Simulation summary

r2SCAN+rVV10 run on half-monolayer (2×1) phase of O in triply coordinated sites on Mo(110), C atom (bonded to 3 H and Al; one of 2 alike) of intact adsorbed AlMe2Cl, coverage 0.89 per nm² (remark: at best metastable, as a reacted form is lower) finished: shortest C–H bond = 1.09 Å, maximum C–H bond length = 1.10 Å, r(C-Al) = 1.94 Å, height relative to the topmost heavy atom of the surface before adsorption = 2.9 Å
r2SCAN+rVV10 run on bare RuAl(110), C atom (bonded to 2 H and O, and to 2 Ru of the surface) of intact adsorbed HCHO, coverage 1.00 per nm² finished: shortest C–H bond = 1.09 Å, maximum C–H bond length = 1.23 Å, r(C-O) = 1.37 Å, shortest C(adsorbate)–Ru(surface) bond length = 2.14 Å, largest C(adsorbate)–Ru(surface) bond distance = 2.15 Å, height relative to the topmost heavy atom of the surface before adsorption = 1.7 Å
r2SCAN+rVV10 run on OH-terminated amorphous SiO2 (4.1 OH nm⁻²), C atom (in C2H4; bonded to 2 H and C, and to O of the surface) of reacted C2H4 (inserted into a surface Si-O bond), coverage 0.69 per nm² (remark: one small patch, and a learned potential made the glass; the surface is metastable, as it has a lower form; other products may be lower) finished: shortest C–H bond = 1.09 Å, maximum C–H bond length = 1.10 Å, C–C bond length = 1.52 Å, r(C_ads–O_surf) = 1.44 Å, height relative to the topmost heavy atom of the surface before adsorption = -1.0 Å
r2SCAN+rVV10 run on hydroxylated monoclinic HfO2(-111), with 2.3 terminal OH and 2.3 bridging OH per nm², C atom (in C8H20HfN2; bonded to 2 H, N and C; one of 4 alike) of the adsorbed product of the step O-H* + O-Hf(NEt2)3* → (O)2Hf(NEt2)2* + HNEt2 (earlier: Hf(NEt2)4 binds at O-H and loses NEt2 as HNEt2), coverage 0.76 per nm² (remark: the product may have lower forms) finished: shortest C–H bond = 1.09 Å, maximum C–H bond length = 1.10 Å, r(C-N) = 1.49 Å, C–C bond length = 1.52 Å, height relative to the topmost heavy atom of the surface before adsorption = 1.6 Å